Calculated properties

## aqueous reaction in which H$_{2}$O$_{2}$ combined with NH$_{3}$ oxidizes the silicon–silicon bond of Si(SiH$_{3}$)(OH)$_{2}$-SiH$_{3}$ (a molecular model of silicon), multi-step oxidation pathway, 3 extra explicit waters, 1 mol L⁻¹ pre-associated etchant
ωB97M-V/SMD//B3LYP-D4 results
remark: this method missed its lab check
complexation free energy at 25 °C (reactant complex minus separated reactants): 17.2 kJ/mol
Gibbs free energy change at 25 °C from the separated reactants to transition state 1 (Si-O bond-forming step): 50.4 kJ/mol
ΔG$_{IM}$ relative to the sum of the isolated reactants (adduct intermediate, T = 25 °C): 24.7 kJ/mol
free energy of the second transition state (Si–O bond forming, Si–Si and O–O bonds breaking, hydrogen transfer) with respect to the isolated reactants at 25 °C: 43.6 kJ/mol
product-complex free energy at 25 °C, referenced to the free reactants: -531.5 kJ/mol

## GaN(0001) with NH$_{2}$ on three of every four top Ga atoms and NH$_{3}$ on the fourth, with adsorbed O$_{2}$, 0.95 intact molecules per nm²
HSE06-D3//r²SCAN+rVV10 results
remark: not checked against measurements; the slab has an unscreened polarization field
adsorption energy, negative when adsorption is favourable: -0.08 eV

## aqueous conversion of [Sr(HPO4)(H2O)7] (square antiprismatic, singlet, ligand bound by 1 phosphoryl O, protonated at phosphoryl O) to [Sr(HPO4)(H2O)6] (dodecahedral, singlet, ligand bound by 2 phosphoryl O, protonated at phosphoryl O), balanced by liquid water; ligand, in any protonation state: phosphate
ωB97M-V/SMD//B3LYP-D4 with no outer waters results
remark: not checked against measurements
standard Gibbs energy change (ΔG°, 25 °C): 3.3 kJ/mol

## gas-phase dissociation MoCp2Me → MoCpMe + Cp
r²SCAN-D4//ωB97X-D3(BJ) results
remark: not checked against measurements
D_0: 3.98 eV